Calculated properties

According to DFT-HSE06, the (10-10) surface of EuCdSn (P63mc) (8.5 Å film) (remark: doubtful) has a density of states within about 0.2 eV of the Fermi energy of 0.388 states/eV per atom.

At the DFT (LDA) level, a neutral O vacancy (site 4 of 5) in Cd2In2O5 (R3m) (36-atom cell, from the pure elements) (remark: doubtful: it includes the strain energy of another functional's geometry) shows an energy of formation of 2.77 eV.

At the DFT (LDA) level, P at the As position in a sheet of InAsS3 (1-in-4 replacement) shows a CBM depth below vacuum of 5.22 eV.

At the DFT-HSE06 level, Nb2V2B3 (C2/m, monoclinic) shows a formation energy from the elements of -0.52 eV/atom.

At the BEEF-vdW level, a sheet of TaSe2 shows a work function φ of 5.66 eV.

According to DFT (LDA), a neutral Cu interstitial in SnSi7 (P21/m) (32-atom cell, Si-rich) (remark: doubtful: it includes the strain energy of another functional's geometry) has an energy of formation of 1.36 eV.

According to r2SCAN+D3(BJ)-ATM, a (001) slab of ScPd (Cmcm, orthorhombic) (film thickness 8.9 Å) has a γ_surf of 1.73 J/m².

At the rev-vdW-DF2 level, a (11-20) slab of Pd3AuSn6 (R-3m, rhombohedral) (film thickness 4.4 Å) (remark: doubtful: it includes the strain energy of another functional's geometry) shows a γ_surf of 0.75 J/m².

At the SG4 level, the (001) surface of Nb2WMo8 (C2/m) (20.4 Å film) shows a density of states within about 0.2 eV of the Fermi energy of 0.712 states/eV per atom.

According to PET-MAD-S 1.6 (machine-learned potential), a (100) slab of NaMg2AlS4 (I-42m, tetragonal) (film thickness 15.0 Å) has a γ_surf of 0.83 J/m².

At the DFT-r2SCAN level, a two-dimensional crystal of Zr2SSe3 shows an IP of 6.10 eV.

According to r2SCAN+rVV10, GeSH2 (Cm, monoclinic) has a lattice parameter a of 5.958 Å, a b-axis length of 3.438 Å and a c of 7.779 Å.

At the DFT-PBEsol level, TiRuNiPt (Pmmm) shows a computed bandgap energy of 0.00 eV.

At the DFT-PBEsol level, a neutral Ti-on-Zr antisite (site 2 of 2) in Zr3Ti2N5 (I4/mmm) (50-atom cell, from the pure elements) shows an energy of formation of 0.11 eV.

According to DFT-PBEsol, Rb3TaSe2Po2 (Fmm2) has a formation energy from the elements of -0.79 eV/atom.

According to DFT-r2SCAN, a (100) slab of BaFeP (P4/nmm, tetragonal) (film thickness 17.1 Å) has a work function φ of 2.63 eV.

At the DFT-HSE06 level, Ta4Mo (R-3m, rhombohedral) shows a computed bandgap energy of 0.00 eV.

At the DFT-HSE06 level, potassium chromium disulfide (P-3m1, trigonal) shows a computed bandgap energy of 2.23 eV.

At the DFT-r2SCAN level, a (11-20) slab of lanthanum lutetium oxide (P3m1, trigonal) (film thickness 7.5 Å) shows an average distance from each atom to its closest neighbor of 2.190 Å, a distance between the top and bottom atomic planes of the slab of 6.002 Å and a shortest interatomic contact of 2.117 Å.

According to DFT-HSE06, the neutral He interstitial in ScNiF5 (C2/c, monoclinic) (28-atom supercell, elemental reference states) (remark: not the ground state; doubtful: it includes the strain energy of another functional's geometry) has an energy of formation of 0.48 eV.

According to HSE12, BaSr2Y3Ag3In3 (Imm2, orthorhombic) has a computed bandgap energy of 0.00 eV.

At the DFT-HSE06 level, a (110) slab of Be2SeTe (I-42d, tetragonal) (film thickness 11.4 Å) shows an average distance from each atom to its closest neighbor of 2.248 Å, a distance between the top and bottom atomic planes of the slab of 9.972 Å and a shortest interatomic contact of 2.135 Å.

At the r2SCAN0 level, LiCO2 (P21/c) shows a computed widest DOS gap near the Fermi level E_F of 6.687 eV and a computed electronic gap between occupied and empty levels of 6.687 eV.

At the DFT (LDA) level, Fe substituting for Ni in NpNi2 (Fd-3m) (25% Fe) (remark: doubtful) shows a density of states within about 0.4 eV of the Fermi energy of 1.941 states/eV per atom, a near-E_F spin polarization of 31.59 %, a net magnetic moment of the simulation cell (spin only) of 4.728 μB and a largest atomic spin magnetic moment of 2.166 μB.